Computed values

crystal  symmetry  system  method  remark  result
CaSi2  -  (11-20) film, about 12 Å thick, with La for the outermost Ca  PBEsol+D3(BJ)  -  average DOS within approximately ±0.2 eV of the Fermi level 0.291 states/eV per atom
monoclinic Hf5CPN3  Cm  -  DFT (r2SCAN)  -  heat of formation -1.54 eV/atom
zircon-type ScAsO4  -  -  DFT (PBEsol)  -  V/N 11.5 A^3/atom
trigonal NbSi3C4  P3m1  gallium substituting for silicon (site 2 of 3), 1 in 12  DFT (r2SCAN)  doubtful: the average over energy may be far from the value at the Fermi level itself, and can even change the other way  average DOS within approximately ±0.4 eV of the Fermi level 0.226 states/eV per atom